Computed values

Task: estimate the PBE+D3(BJ) result for LiMg₂Hg [Fm3̄m].
Answer: heat of formation -0.31 eV per atom

Task: estimate the PET-OMat-S (machine-learned potential) result for NiFe₂Co [P6̄m2].
Answer: heat of formation 0.04 eV per atom

Task: estimate the PBE result for InVNAs [P3m1].
Answer: heat of formation -0.21 eV per atom

Q: What does r2SCAN give for TiSiC₂ [P6₃mc] (remark: doubtful: it includes the strain energy of another functional's geometry)?
A: The heat of formation is -0.24 eV per atom.

Q: What does PBEsol give for CdTiSb2 [R3m]?
A: The heat of formation is 0.11 eV per atom.

Task: estimate the PBE+D2 result for YGa₃Al₂N₆ [Cm] (remark: doubtful: it includes the strain energy of another functional's geometry).
Answer: heat of formation -0.98 eV per atom

Task: estimate the r2SCAN result for CoAuCuIn [F4̄3m] (remark: doubtful: it includes the strain energy of another functional's geometry).
Answer: heat of formation 0.10 eV per atom

Q: What does PBE give for ScYO₃ [P3m1]?
A: The heat of formation is -3.46 eV per atom.